Computed values

According to r2SCAN, Hf4N3Zn2 (#164) has a magnetic moment of 0.00 μB per atom.

At the HSE06 level, AlGaO3 (#13) shows a magnetic moment of 0.00 μB per atom.

According to r2SCAN+rVV10, Al2BC3Ga (#194) has a magnetic moment of 0.00 μB per atom.

According to r2SCAN, O5STi (#15) has a magnetic moment of 0.00 μB per atom.

According to HSE06, Cl2CuHg2P (#122) has a magnetic moment of 0.00 μB per atom.

According to r2SCAN, BaPd5 (#191) has a magnetic moment of 0.00 μB per atom.

At the r2SCAN level, Be30La2Si3 (#174) shows a magnetic moment of 0.00 μB per atom.

According to r2SCAN+rVV10, Se4Te4Y5 (#10) has a magnetic moment of 0.00 μB per atom.

At the r2SCAN level, Al2Co2Ge (#156) shows a magnetic moment of 0.00 μB per atom.

According to r2SCAN, Li2N3SiY (#12) has a magnetic moment of 0.00 μB per atom.

At the r2SCAN+rVV10 level, Zn2Sb(BO3)3 (P-3c1) shows a magnetic moment of 0.00 μB per atom.

According to r2SCAN, C2Hf2N2ScZr (#160) has a magnetic moment of 0.00 μB per atom.

At the HSE06 level, Cu2HgS3SnTe (#8) shows a magnetic moment of 0.00 μB per atom.

At the r2SCAN level, Mg2GeO4 (Fd-3m) shows a magnetic moment of 0.00 μB per atom.

According to HSE06+D3, AsB3P2 (#9) has a magnetic moment of 0.00 μB per atom.

At the r2SCAN level, Ni2Te (P4/nmm) shows a magnetic moment of 0.00 μB per atom.